DFT results

compound; space group; system; theory; remark; result
monoclinic Mg₄NbS₄O; Cm, No. 8; -; MACE-MPA-0 (machine-learned potential); -; formation energy from the elements -1.3 eV atom⁻¹
orthorhombic CsK₂Br₃; Immm, No. 71; -; rev-vdW-DF2; -; volume per atom 40 Å³ per atom
monoclinic AgZrPO₅; C2/c, No. 15; -; GGA-PBEsol; without LO-TO splitting; top zone-centre optical mode 1052 cm⁻¹
ZnSbTe; Pmn21; -; PET-OMat-S (machine-learned potential); -; "modulus of rigidity (Hill average) 12.67 GPa; Young's modulus (Voigt–Reuss–Hill average) 34.49 GPa; Poisson's ratio from the Hill-averaged bulk and shear moduli 0.361; aggregate compressional wave velocity VP 3.026 km s⁻¹; transverse sound velocity vt of the polycrystalline aggregate 1.411 km s⁻¹; Debye temperature ΘD from the average sound velocity 157.0 K"
monoclinic Ta₂V₂CN₃; Pm, No. 6; -; MACE-MPA-0 (machine-learned potential); -; formation energy from the elements -0.8 eV atom⁻¹
rhombohedral Sc₂SeTe; R3̄m, No. 166; -; LDA; -; lowest Γ-point phonon frequency excluding acoustic modes (imaginary reported as negative) 128.6 cm⁻¹
Na2YBiTe3Se; Pm; +2% biaxial strain in the (010) plane; PET-MAD-S 1.6 (machine-learned potential); -; volume per atom 32 Å³ per atom
SrBi2Sc2O7; R32; -; r²SCAN; -; volume per atom 19 Å³ per atom